First-principles data

LC-ωPBE-D3(BJ)/SMD//B3LYP-D4 with no outer waters predicts that the aqueous equilibrium [Zn(H2O)6]²⁺ + C4H4O5²⁻ ⇌ [Zn(C4H4O5)(H2O)5] + H2O (ligand, in any protonation state: L-malate) (remark: the same calculation in ωB97M-V/SMD missed its lab check; the method's mean absolute error on like measurements is 8.8 log units) has a log10 of the binding constant at 25 °C of 10.4.
HSE06 on r2SCAN geometries gives an O vacancy (charge +1; the missing O was bonded to 3 Ga; nearest metals Ga at 1.8 Å, Ga at 2.3 Å, Ga at 2.7 Å, Ga at 2.9 Å and Ga at 3.0 Å) in amorphous In-Ga oxide (In:Ga = 1:2) (remark: not checked against measurements; a learned potential made the glass; it may ionize in a larger cell; this form is never the stable one in HSE06) a standard deviation of the whole ESR pattern from In, Ga and H hyperfine splittings of 134.6 mT, a standard deviation of the whole ESR pattern from In, Ga and H hyperfine splittings (without the nucleus that adds most) of 21.7 mT and a participation ratio of the spin (as a share of a cell of about 180 atoms) of 0.022.
LC-ωPBE-D3(BJ)/SMD//B3LYP-D4 predicts that the H3O⁺-assisted cleavage of the Si–N bond of Si(NHSiH3)F2-NHSiH3 (a Si3N4 model cluster) by HF in water (with 3 extra waters treated explicitly, 1 mol L⁻¹ preassembled etchant, via an associative path other than the lowest path identified) (remark: this method missed its lab check; ωB97M-V's Si-N barriers are far below those from measured etch rates) has a Gibbs energy barrier at 25 °C (largest rise from the reactants or any minimum reached first) of 54.7 kJ/mol.
LAK gives LaSn in Cmcm, no. 63 (at the r2SCAN equilibrium geometry, lattice constants ordered c < a < b) a ballistic conductance per area (across the (001) plane) of 0.524 ×10¹⁵ S/m², a ballistic conductance per area (across the (100) plane) of 0.141 ×10¹⁵ S/m², a ballistic conductance per area (across the (010) plane) of 0.242 ×10¹⁵ S/m², a ballistic conductance per area (across the (110) plane) of 0.158 ×10¹⁵ S/m², a ballistic conductance per area (across the (101) plane) of 0.394 ×10¹⁵ S/m² and a ballistic conductance per area (across the (011) plane) of 0.495 ×10¹⁵ S/m².
r2SCAN+rVV10 predicts that the etch step (*Si)SiF3 + HF(g) → *SiH + SiF4(g) (HF breaking the last Si-Si back bond; once the site has reacted with 2 HF) on H-terminated Si(110) (one H per surface Si atom) (lateral cell size: 1.25 nm²) (remark: this method missed its lab check on barriers; may include the relief of strain in an etched pit) has a reverse barrier (from the adsorbed products) of 4.14 eV.
DFT-r2SCAN predicts that the (20-23)[1-210] symmetric tilt grain boundary in hcp Ru (remark: this method missed its lab check) has a grain boundary energy of 1.743 J/m² and an excess volume per area of 0.27 Å.
DFT-r2SCAN predicts that polar Pca2₁ orthorhombic ZrO2 ((111) film, -3% biaxial strain, homogeneous switching via Pbcm with O crossing the cation planes) (remark: not checked against measurements) has a switching barrier of 113.3 meV per formula unit and a spontaneous polarization (half the charge switched along c) of 64.7 μC/cm².
r2SCAN + transition-state theory with a kT/h prefactor predicts that Si dangling-bond defect of the N_2O≡Si type near the interface of Si4O5N2 on Si(001) (1.9 Å into the amorphous Si4O5N2 from interface 1, total charge 0, reaction: Si• + H2 → Si-H + H) (remark: one path at one site in one model; not checked against measurements) has a log10 of the zero-point-corrected forward rate per second (at 125 °C) of 6.2 and a log10 of the zero-point-corrected forward rate per second (at 400 °C) of 9.2.
r2SCAN+rVV10 gives a surface Si atom (bonded to 4 Ni and Si, and to O of the adsorbate; level with the adsorbate-free surface's top heavy atom) beside intact adsorbed EtCOOH on bare NiSi(010), in the setting Pnma, whose b is the shortest axis (coverage 0.89 per nm²) (remark: the thin slab distorts; the surface is metastable, as it has a lower form; at best metastable, as a reacted form is lower; a bond of the surface opens) a shortest bond length Si-Ni of 2.27 Å, a longest bond length Si-Ni of 2.36 Å, a bond length Si-Si of 2.59 Å and a bond length Si-O (to the adsorbate) of 1.69 Å.
DFT-HSE06 gives nitrogen incorporated in place of oxygen in an amorphous oxide of In, Ga and Zn in the atomic ratio 1:3:2 (on a threefold O site with Ga (1.86, 1.89 Å) and In (2.19 Å) neighbors in the defect-free host, Fermi energy at the conduction band edge, with respect to ½N2 and ½O2) (remark: a learned potential made the glass; not checked against measurements, and a related check on crystals missed; a single hole may be bound too weakly; one site in one model) a formation energy (charge 0) of 5.11 eV.
HISS predicts that an oxygen–gallium divacancy in InGaZnO4 in P2/m, no. 10 (with an ordered cation distribution, O site with local environment 2 Ga + 2 Zn, mean neighbour distance 2.03 Å, net spin moment 1 μB when the charge is +2 and 2 μB when it is +1, in a metastable geometry when it is +1) (remark: one charge is never the lowest (negative U)) has a mass-weighted displacement ΔQ between the charge states (+2/+1) of 4.71 amu^½ Å and a largest displacement of an atom between the charge states (+2/+1) of 0.37 Å.
DFT-r2SCAN predicts that HfO2 in the monoclinic P21/c phase (polar-phase (001) in-plane lattice, ε∥ = +1%, this phase in its lowest-energy epitaxial orientation) (remark: not checked against measurements) has a mean static permittivity (at fixed strain) of 18.4, a static permittivity normal to the film (at fixed strain, with its long axis along the film's normal and its twofold axis in the film's plane) of 15.2, a mean optical permittivity of 4.57, a lowest principal static permittivity (at fixed strain) of 14.9, a middle principal static permittivity (at fixed strain) of 19.9 and a highest principal static permittivity (at fixed strain) of 20.3.
HSE06 on r2SCAN geometries gives a Zn atom (bonded to 4 O; 2.24 Å from the defect) at an O vacancy (charge 0; the missing O was bonded to 1 In and 3 Zn; nearest metals Zn at 1.7 Å, In at 1.9 Å, Zn at 1.9 Å, Zn at 2.2 Å and Zn at 3.0 Å) in In-Zn-O in the amorphous phase (In:Zn at. ratio 1:3) (remark: such values missed their lab check; a learned potential made the glass; it may ionize in a larger cell) a quadrupole coupling C_Q of ⁶⁷Zn of 20.9 MHz.
RPBE//rev-vdW-DF2 gives the decomposition of the BH adsorbate to B and H adatoms on nickel (111) an activation barrier from the adsorbed reactant of 0.93 eV.
ωB97M-V/SMD//B3LYP-D4 with 12 explicit outer waters gives aqueous [Fe(C5H5N)(H2O)5]³⁺ (octahedral, sextet, ligand bound by 1 ring N; ligand, in any protonation state: pyridine) a total intrinsic atomic orbital charge on the outer waters of 0.87 e.
DFT-HSE06 predicts that an O vacancy with one extra N atom near the interface between (001)-oriented bixbyite In2O3 and an amorphous Al2O3 overlayer (0.1 angstroms inside the Al2O3 (amorphous) from interface 1) (remark: one site in one model; a nearby site is lower; a lower state of another sort isn't counted; a lower structure may be missing; not checked against measurements) has a binding energy (positive if bound) relative to a free N atom (Fermi level at the CBM of bixbyite In2O3) of 4.31 eV.
PBE0-D3(BJ)//ωB97X-D3(BJ) gives gaseous OsI3⁻ (quintet, anion of: osmium triiodide) an electronic energy of the triplet relative to the quintet of 0.52 eV.
r2SCAN+rVV10//rev-vdW-DF2 gives the reaction (CH3)3CNH2* → (CH3)3CNH* + H* on N-terminated ε-TaN(10-11) (remark: the same calculation in rev-vdW-DF2 missed its lab check) an activation barrier from the adsorbed reactant of 0.86 eV and an energy of the transition state relative to the gas-phase reactant of -1.30 eV.
LC-ωPBE-D3(BJ)/SMD//B3LYP-D4 gives aqueous Si-O scission with HF as the etching species (Si(OH)3-OSiH3 cluster for SiO2) (1 further explicit water, etchant at 1 mol/L, associative path) (remark: this method missed its lab check; in ωB97M-V/SMD it lies below a neighboring minimum, so is no barrier from that side) a Gibbs energy of the third transition state relative to the separated reactants (Si-O breaks, 25 °C) of 38.7 kJ/mol.
r2SCAN+rVV10//rev-vdW-DF2 predicts that HN(CH3)2 on Si-terminated tetragonal MoSi2(112) with 14.5 preadsorbed Si atoms/nm² (periodic surface cell of 1.24 square nanometres) (remark: the same calculation in rev-vdW-DF2 missed its lab check on clean surfaces; the surface itself rearranges; the layer rearranges into a higher form than its reference, and a lower one may exist; the layer is metastable) has an adsorption energy (negative if bound) of -1.53 eV and a change in adsorption energy from the clean surface (positive if weaker) of 0.04 eV.
RPBE//rev-vdW-DF2 gives NH on the Sc/Si-terminated ScSi(010) surface (c < a < b setting) (remark: the same calculation in rev-vdW-DF2 missed its lab check; the program warned about an electronic state) a formation energy (against NH3(g) and H2(g)) of -0.01 eV.
DFT (LDA) gives polar orthorhombic HfO2 with Ce substituting for 18.8% of the cations (stress-free, Hf26Ce6O64 SQS supercell, one configuration) (remark: not checked against measurements) a mean optical permittivity of 5.68.
scalar-relativistic r2SCAN predicts that an isolated neutral Be–Y atom pair (head-on approach along the lowest potential curve found, at the stated c.m. energy) (remark: not checked against measurements) has a distance of closest approach (at 1000 eV) of 0.3469 Å and a distance of closest approach (at 3000 eV) of 0.2035 Å.
r2SCAN-D4//ωB97X-D3(BJ) predicts that the gas-phase ion-pair formation e⁻ + IrCp(CO)(SMe2) → IrCp(SMe2)⁻ + CO⁺ + e⁻ (remark: not checked against measurements) has a thermochemical threshold energy at 0 K of 16.32 eV.
RPBE ΔSCF on r2SCAN+rVV10 geometries predicts that a surface Al atom (bonded to 6 Ru and 2 Al, and to Ta of the adsorbate; 0.3 Å below the adsorbate-free surface's top heavy atom) beside intact adsorbed TaCl5 on pristine RuAl (110) facet (adsorbed at an areal density of 1.00/nm²) (remark: its lab check passed, but had no case like this; at best metastable, as a reacted form is lower) has a core-level Al 2p3/2 binding-energy shift (relative to the substrate's own line) of -0.28 eV.
RPBE predicts that interstitial oxygen at the commensurate interface between tetragonal-phase MoSi2(110) and silicon-terminated 3C-SiC(111) (one impurity atom per 0.71 nm², near-coincidence match of 4:9 surface cells, in-plane rotation 0.1°, misfit accommodated by straining SiC -2% and -2.3%) (remark: the same calculation in r2SCAN missed its lab check; an idealized interface, with no sites tried inside the SiC) has a Rice-Wang change in the work of separation per solute atom (negative if embrittling) (solute on the MoSi2 fracture surface) of -0.43 eV.
ωB97X-D3(BJ) predicts that the activated complex through which HfF4 and Al(C2H5)3 exchange ligands in the gas phase to form Hf(C2H5)F3 and Al(C2H5)2F (step 2 of the 2-step singlet mechanism) has a Al-F distance (bond that the reaction forms) of 1.72 Å and a Al-F Mayer bond order (bond that the reaction forms) of 0.77.
RPBE on rescaled r2SCAN geometries predicts that a freestanding 3.09 nm (10-10) film of Os in P63/mmc, no. 194 (26 atomic planes, top and bottom Os-terminated and truncated 0.79 Å above the next plane, [0001] transport at 300 K) (remark: not checked against measurements; functionals differ widely on its moments) has a ballistic conductance per width of 39.6 G₀/nm, a ballistic conductance per cross-sectional area of 0.987 ×10¹⁵ S/m², a ratio to the bulk's ballistic conductance per area of 0.698, a ratio to the bulk's conductivity (at the same constant relaxation time) of 0.528 and a share of the ballistic conductance in the majority spin channel of 51 %.
r2SCAN+rVV10 predicts that polar orthorhombic (Pca21) Hf0.5Zr0.5O2 with Y on 12.5% of the cation sites and Nb on 12.5% of the cation sites (stress-free, one quasi-random Hf12Zr12Y4Nb4O64 cell, uniform polarization reversal with the polar and spacer layers swapping roles) (remark: another path to the same state is lower) has a volume per cation site (at the transition state) of 36.16 Å³ and a calculated band gap (at the transition state) of 3.96 eV.
DD-PBE0 gives H at an interstitial site in amorphous In-Ga-Zn oxide (In:Ga:Zn = 5:1:6 at. ratio) (simulation cell of 162 atoms, sample ID 5, Fermi level at the conduction band bottom, energies vs. ½H2) (remark: a learned potential made the glass; not checked against measurements) a formation energy at the most stable site (charge +1) of -0.79 eV, a formation energy at the most stable site (charge -1, counting only the hydride at -1) of 0.25 eV and a formation energy at the most stable site (charge -1, as a hydroxyl beside two trapped electrons) of -0.24 eV.
RPBE predicts that ClF on an otherwise clean Cu(111) surface (coverage 1.14 per nm², reacted: split into F (on Cu) and Cl (on Cu), 1 Cl-F bond opened) has a shortest bond from adsorbate Cl to surface Cu of 2.41 Å.
r2SCAN+rVV10 gives adsorbed PH3 on the clean p(2×2)-reconstructed Si0.5Ge0.5(100) surface with buckled dimers (intact molecule, surface coverage 0.82 nm^-2) (remark: one random arrangement of the alloy) a net Bader charge on the adsorbate of -0.03 e and a vacuum level shift on adsorption of -0.70 eV.